DFT results

r2SCAN gives interstitial Mn (Mnᵢ) diffusion in gallium phosphide (path: the lowest for long-range travel, charge +2) (remark: not checked against measurements) a migration energy Em at ΔV/V0 = -1.5% (hydrostatic) of 0.952 eV, a migration energy Em at ΔV/V0 = +1.5% (hydrostatic) of 0.891 eV, an activation energy for migration in the most favorable orientation, (001) biaxial strain of -2% of 0.964 eV, an activation energy for migration in the most favorable orientation, (001) biaxial strain of +2% of 0.870 eV, an Em under [110] uniaxial stress at -1% strain (most favourable orientation) of 0.921 eV and an Em under [110] uniaxial stress at +1% strain (most favourable orientation) of 0.899 eV.
r2SCAN gives interstitial Hf (Hfᵢ) diffusion in zinc-blende boron arsenide (path: the lowest for long-range travel, charge 0) (remark: not checked against measurements) a migration energy Em at ΔV/V0 = -1.5% (hydrostatic) of 2.394 eV, a migration energy Em at ΔV/V0 = +1.5% (hydrostatic) of 2.210 eV, an activation energy for migration in the most favorable orientation, (001) biaxial strain of -2% of 2.238 eV, an activation energy for migration in the most favorable orientation, (001) biaxial strain of +2% of 1.927 eV, an Em under [110] uniaxial stress at -1% strain (most favourable orientation) of 2.382 eV and an Em under [110] uniaxial stress at +1% strain (most favourable orientation) of 2.245 eV.
r2SCAN predicts that interstitial P (Pᵢ) diffusion in disilicon dinitride oxide in Cmc2₁ (path: the lowest for long-range travel along one line, charge +1) (remark: not checked against measurements) has a migration energy Em at ΔV/V0 = -1.5% (hydrostatic) of 0.929 eV, a migration energy Em at ΔV/V0 = +1.5% (hydrostatic) of 0.964 eV, a diffusion barrier at -2% equibiaxial strain in the (001) plane of 0.900 eV, a diffusion barrier at +2% equibiaxial strain in the (001) plane of 0.944 eV, a diffusion barrier under uniaxial [100] loading, strain -1% of 0.929 eV and a diffusion barrier under uniaxial [100] loading, strain +1% of 0.969 eV.
r2SCAN predicts that interstitial Hf (Hfᵢ) diffusion in anatase titanium dioxide in I4₁/amd (path: the lowest for long-range travel, charge +4) (remark: not checked against measurements) has a migration energy Em at ΔV/V0 = -1.5% (hydrostatic) of 1.983 eV, a migration energy Em at ΔV/V0 = +1.5% (hydrostatic) of 2.073 eV, a diffusion barrier at -2% equibiaxial strain in the (001) plane of 1.954 eV, a diffusion barrier at +2% equibiaxial strain in the (001) plane of 2.071 eV, an Em under [100] uniaxial stress at -1% strain (most favourable orientation) of 1.902 eV and an Em under [100] uniaxial stress at +1% strain (most favourable orientation) of 1.942 eV.
r2SCAN gives interstitial Ge (Geᵢ) diffusion in zinc-blende boron nitride (path: the lowest for long-range travel, charge +2) (remark: a rival form or path lies close; not checked against measurements) a migration energy Em at ΔV/V0 = -1.5% (hydrostatic) of 4.963 eV, a migration energy Em at ΔV/V0 = +1.5% (hydrostatic) of 4.950 eV, an activation energy for migration in the most favorable orientation, (001) biaxial strain of -2% of 5.416 eV, an activation energy for migration in the most favorable orientation, (001) biaxial strain of +2% of 5.090 eV, an Em under [110] uniaxial stress at -1% strain (most favourable orientation) of 4.799 eV and an Em under [110] uniaxial stress at +1% strain (most favourable orientation) of 4.715 eV.
RPBE gives Ni-vacancy-assisted migration of Ni-site Ge in nickel (path: the lowest for long-range travel) (remark: this method missed its lab check) a migration energy Em at ΔV/V0 = -1.5% (hydrostatic) of 1.102 eV, a migration energy Em at ΔV/V0 = +1.5% (hydrostatic) of 1.034 eV, an activation energy for migration in the most favorable orientation, (111) biaxial strain of -2% of 1.104 eV, an activation energy for migration in the most favorable orientation, (111) biaxial strain of +2% of 0.982 eV, an Em under [100] uniaxial stress at -1% strain (most favourable orientation) of 1.040 eV and an Em under [100] uniaxial stress at +1% strain (most favourable orientation) of 0.996 eV.
r2SCAN predicts that interstitial In (Inᵢ) diffusion in aluminum arsenide (path: the lowest for long-range travel, charge +1) (remark: a rival form or path lies close; not checked against measurements) has a migration energy Em at ΔV/V0 = -1.5% (hydrostatic) of 0.621 eV, a migration energy Em at ΔV/V0 = +1.5% (hydrostatic) of 0.635 eV, an activation energy for migration in the most favorable orientation, (001) biaxial strain of -2% of 0.552 eV, an activation energy for migration in the most favorable orientation, (001) biaxial strain of +2% of 0.611 eV, an Em under [110] uniaxial stress at -1% strain (most favourable orientation) of 0.584 eV and an Em under [110] uniaxial stress at +1% strain (most favourable orientation) of 0.597 eV.
r2SCAN gives interstitial B (Bᵢ) diffusion in quartz-type germanium dioxide (path: the lowest for long-range travel along one line, charge +3) (remark: depends on the cell's size; a rival form or path lies close; not checked against measurements) a migration energy Em at ΔV/V0 = -1.5% (hydrostatic) of 0.676 eV, a migration energy Em at ΔV/V0 = +1.5% (hydrostatic) of 0.689 eV, a diffusion barrier at -2% equibiaxial strain in the (001) plane of 0.583 eV, a diffusion barrier at +2% equibiaxial strain in the (001) plane of 0.770 eV, an Em under [100] uniaxial stress at -1% strain (most favourable orientation) of 0.657 eV and an Em under [100] uniaxial stress at +1% strain (most favourable orientation) of 0.699 eV.
r2SCAN gives O-vacancy-assisted migration of O-site Cl in rhombohedral lanthanum aluminate (path: the lowest for long-range travel, charge +3) (remark: rough, as the host's stress is far from linear; the pair may not be bound; a rival form or path lies close; an unconfirmed saddle; not checked against measurements) a migration energy Em at ΔV/V0 = -1.5% (hydrostatic) of 1.096 eV, a migration energy Em at ΔV/V0 = +1.5% (hydrostatic) of 1.009 eV, a diffusion barrier at +2% equibiaxial strain in the (001) plane of 0.865 eV and an Em under [100] uniaxial stress at -1% strain (most favourable orientation) of 1.125 eV.